Simulation summary

| compound | space group | case | functional | remark | result |
|---|---|---|---|---|---|
| amorphous In-Zn oxide (In:Zn = 1:5) | - | O atom (neighbours Zn at 1.98 Å (which has 4 O), Zn at 2.05 Å (4 O), Zn at 2.05 Å (4 O), In at 2.22 Å (5 O); 2.46 Å from the defect) at an O vacancy (charge +2; the missing O was bonded to 1 In and 3 Zn; nearest metals Zn at 2.2 Å, In at 2.3 Å, Zn at 2.3 Å, Zn at 2.5 Å and Zn at 3.3 Å) | r2SCAN | such values missed their lab check; a learned potential made the glass | ¹⁷O quadrupolar coupling constant C_Q -1.28 MHz; quadrupole asymmetry parameter η 0.68 |
| ordered Hf0.5Zr0.5O2 | Pc, #7 | C-for-O substitution neighboring an Al-for-Hf substitution, polar orthorhombic phase, Hf and Zr in alternate (001) planes, charge +3, at a 3-fold site of O, C1 symmetry, local vibrational mode: the highest of 3 | r2SCAN | its lab check passed, but had no case like this | harmonic vibrational frequency 1376 1/cm; harmonic LVM frequency (defect carbon as ¹³C instead of ¹²C) 1344 1/cm; harmonic vibrational frequency with ¹⁸O substituted for ¹⁶O at an O site 1.29 Å from the defect C atom 1355 1/cm |
| HF-mediated Hf–O bond scission in the HfO2 model cluster Hf(OH)3-OHf(OH)3 in water | - | 4 added explicit waters, c(etchant) = 1 mol/L, via initial addition of the new group to the metal | ωB97M-V/SMD//B3LYP-D4 | this method missed its lab check; the change with temperature is unreliable; the metal has fewer neighbors than in many solids, so may react far more easily than its film; the metal may hold too few waters; ωB97M-V's barriers on metals are below measured ones; forms with a further bridge, which can be much lower, were left out | effective activation Gibbs energy at 80 °C (maximum rise above the lowest preceding minimum, reactants included) 55.8 kJ mol⁻¹; log10 of the reaction rate per bond in 1/s from the Eyring equation at 80 °C with 1 M etchant 4.6 |
| OH-terminated α-cristobalite SiO2(101) with 4.9 OH nm⁻² as single silanols | - | reaction O-Al(OiPr)2* + H2O → O-Al(OH)(OiPr)* + iPrOH (co-reactant's ligand exchange; following O-H* + Al(OiPr)3 → O-Al(OiPr)2* + iPrOH; the grafted Al is bonded to one O and one OH of the surface), simulation box cross-sectional area: 1.63 nm2 | rev-vdW-DF2//r²SCAN+rVV10 | not checked against measurements | reactant adsorption energy (negative if bound) -1.04 eV; net energy change from isolated reactants to isolated products 1.06 eV; reaction energy at the best site found, after byproduct desorption and relative to the separated reactants 0.14 eV; E(adsorbed products before desorption) − E(separated reactants) -0.83 eV; desorption energy of the gaseous byproduct 1.90 eV |
| the gas-phase protolysis GeCl3NH2 + NH3 → GeCl2(NH2)2 + HCl | - | - | ωB97M-V//ωB97X-D3(BJ) | this method missed its lab check on activation energies; the saddle lies below the separated products | activation enthalpy at 298 K relative to the separated reactants on the singlet surface 31.6 kJ mol⁻¹ |
| amorphous In-Ga-Zn-O (In:Ga:Zn = 2:3:1) | - | O atom (bonded to 1 Ga and 2 Zn; 2.90 Å from the defect) at interstitial H (charge -1; as a hydroxyl; nearest metals Ga at 2.3 Å, In at 2.8 Å, In at 2.8 Å, In at 2.9 Å and Ga at 2.9 Å) | r2SCAN | such values missed their lab check; a learned potential made the glass; metals trap two of the electrons, and in HSE06 such forms are almost never as stable as charge +1; includes a lasting rearrangement of the glass | ¹⁷O quadrupolar coupling constant C_Q 4.47 MHz; quadrupole asymmetry parameter η 0.64 |
| gas-phase electron-impact dissociative ionization WF4(OH) + e⁻ → F⁺ + WF3(OH) + 2e⁻ | - | - | CCSD(T)//ωB97X-D3(BJ) | not checked against measurements | thermodynamic threshold energy at 0 K 22.08 eV |
| gas-phase dissociation AlH(SMe)⁺ → AlH + SMe⁺ (rearranged) | - | - | ωB97M-V//ωB97X-D3(BJ) | not checked against measurements | dissociation energy (T = 0 K) 3.30 eV |
| interstitial H near the Al2O3/As-terminated GaAs(001) interface | - | 7.3 Å into the GaAs from interface 2, the lower As-terminated (001) face of GaAs against Al2O3, bonded to 1 As + 1 Ga at charge +1, bonded to 1 Ga at charge -1 | r2SCAN | one site in one model; its depth differs with its charge; the same calculation in HSE06 missed its lab check | effective electron correlation energy, U_eff, of the defect in charge state 0 -0.35 eV |
| Mo(100) slab with a single Hf-for-Mo substitution at 4.6 Å depth | - | - | RPBE on rescaled rev-vdW-DF2 geometries | the same calculation in rev-vdW-DF2 missed its lab check on pure metals | substitution energy of Hf for Mo relative to bulk Hf and bulk Mo 0.00 eV |
| a-InGaZnO4 model prepared by cooling at 3 K/ps | - | O atom (bonded to 1 In, 1 Ga and 2 Zn; 2.83 Å from the defect) at an O vacancy with one H 2.2 Å away (charge -1; as H on metal; the missing O was bonded to 1 In, 1 Ga and 2 Zn; the metals nearest to the vacant site are Ga at 1.7 Å, Zn at 1.8 Å, Zn at 2.3 Å, In at 2.4 Å and Zn at 2.9 Å) | r2SCAN | not checked against measurements; a learned potential made the glass; metals trap two of the electrons, and in HSE06 such forms are almost never as stable as charge +1; without the cell's charged background, about 0.2 eV higher per unit of positive charge; with the core hole its sign may differ | initial-state O 1s core-level binding energy shift relative to the O average in the defect-free film 0.09 eV; initial-state chemical shift of the O 1s XPS binding energy from the same atom's defect-free value -0.03 eV |
| clean Si(111)-2×2, adatom reconstruction | - | reaction SiF4(g) → SiF3* + F* (dissociative adsorption; SiF3 goes to the Si rest atom and F to the Si adatom) at an adatom and the nearest rest atom (bare Si and bare Si), simulation box cross-sectional area: 1.54 nm2 | transition-state theory on RPBE//r²SCAN+rVV10 | r2SCAN+rVV10 missed its lab check on barriers | log10 reaction rate (s⁻¹ per free site, from the gas, 1 Torr, 400 °C) -3.2; log10 reaction rate (s⁻¹ per free site, from the gas, 1 Torr, 600 °C) -2.0; log10 reaction rate (s⁻¹ per free site, from the gas, 1 Torr, 800 °C) -1.1; log10 reaction rate (s⁻¹ per free site, from the gas, 1 Torr, 1000 °C) -0.5 |